Computed values

Q: What does TASK on r2SCAN geometries give for heavily bismuth-doped 4H-SiC (P6_3mc) with 0.781% carbon-site substitution (3.8×10²⁰ cm⁻³) (periodic array of neutral dopants, site beside 4 Si (hexagonal), at the undoped r2SCAN lattice, site symmetry 3m, no spin-orbit coupling) (remark: not checked against measurements; another form is close in energy, and other methods may prefer it; its carriers are neither clearly free nor bound)?
A: The calculated mean energy of the minority-spin Bi p level in the gap relative to the VBM is 0.36 eV, the calculated E − EV at the bottom of the minority-spin Bi p gap level is 0.13 eV, the calculated upper edge of the minority-spin Bi p in-gap level relative to the VBM is 0.66 eV, the filling of the minority-spin Bi p level in the gap is 100 % and the share on Bi of the minority-spin Bi p level in the gap is 28 %.